aluminum nitride, S_N-Zr_Al complex, charge +1, spin 1/2, about Cs symmetry, nucleus: Al with 4 N at 1.86 to 1.90 Å, 3.23 Å from the atom with the most spin, mean of 2 alike | HSE06 | net spin on the atom (in its Voronoi cell): 0.006 electrons | net s spin on the atom (in its PAW sphere): 0.001 electrons | net p spin on the atom (in its PAW sphere): 0.001 electrons
Hf adatom on a free-standing 1H-NbS2 monolayer with a V_S2 column vacancy (top and bottom S of the same column missing) | RPBE on rev-vdW-DF2 geometries (remark: the same calculation in r2SCAN+rVV10 missed its lab check; a lower state that displaces an atom of the sheet isn't counted) | binding energy (at its deepest site, against the free atom, positive if bound): 6.50 eV | energy relative to an adatom on the pristine sheet (at its deepest site): 0.38 eV
bare monoclinic-phase HfO2 (001) substrate, Cl atom (bonded to Hf) of intact adsorbed HfCl4, coverage = 0.95/nm2 | PBEsol ΔSCF on r²SCAN+rVV10 geometries (remark: not checked against measurements; the surface is metastable, as it has a lower form; partly dissociated, with a bond stretched by over 18%; a bond of the surface opens) | core-level Cl 2p3/2 binding-energy shift (relative to Cl bonded to Hf in gaseous HfCl4): -2.34 eV
reaction Rh(acac)(cod)* → Rh(acac)* + cod* on Rh(111) precovered with 23.5 B per nm², 1.57 nm² cell, acac: acetylacetonate, cod: 1,5-cyclooctadiene | RPBE//rev-vdW-DF2 (remark: the surface itself rearranges; an adsorbed state may be short-lived; the layer has a lower arrangement that the search missed; the barrier may be far too high, as the path may not begin at the reactant's lowest pose; the layer rearranges into a higher form than its reference, and a lower one may exist; the search may have missed a lower arrangement of the layer; the path may rise further; only an estimate, as no saddle converged) | activation barrier from the adsorbed reactant: 0.42 eV
sapphire (alumina), C_O-Zn_Al complex, charge -1, spin 1, about C1 symmetry, nucleus: Al with 5 O at 1.87 to 2.01 Å and 1 C at 1.91 Å, 1.91 Å from the atom with the most spin | DD-PBE0 on HSE06 geometries | quadrupole coupling eQVzz/h of ²⁷Al: -13.7 MHz | net spin on the atom (in its Voronoi cell): 0.012 electrons
H_i near the Si3N4/GaN(1-100) interface, 4.6 Å into the amorphous Si3N4 from interface 2, bonded to 1 N at charge +1, bonded to 1 Si at charge -1, Fermi level at the VBM of GaN, against H2 molecules | HISS (remark: one site in one model; not checked against measurements) | formation energy (charge +1): -3.77 eV | formation energy (charge 0): 2.91 eV | formation energy (charge -1): 4.83 eV
bare Ni(111) substrate, ordered monolayer of the alkyne C14H26 (R-C≡CH → RCC* + ½ H2, R = dodecyl), grafting density 5.5 molecules/nm², 2 per simulation cell | r²SCAN+rVV10 on rev-vdW-DF2 geometries (remark: not checked against measurements) | reaction energy per molecule (from the uncoated surface and the gas, negative if favourable): -2.91 eV | work function of the uncoated surface: 5.02 eV
interstitial chlorine in low-density amorphous InGaZnO4 (5.24 g/cm³), at a site where it rests at charge -1 as a chloride ion, with Cl bonded to In at 2.60 Å, Fermi level at the conduction band minimum, against ½Cl2 | HISS (remark: a learned potential made the glass; not checked against measurements; one site in one model) | formation energy (charge -1): -1.69 eV